Simulation summary

## wurtzite AlN (P63mc), C on N's site next to O on N's site, charge -1, spin 1/2, about Cs symmetry, nucleus: Al with 4 N at 1.87 to 1.90 Å, 3.13 Å from the atom with the most spin, mean of 2 alike
PBEsol on HSE06 geometries results
remark: this charge is never the stable one; the isotropic part lacks core polarization
isotropic component of the aluminum-27 hyperfine interaction: 35.3 MHz
²⁷Al anisotropic hyperfine constant b (A∥ = a + 2b): 1.01 MHz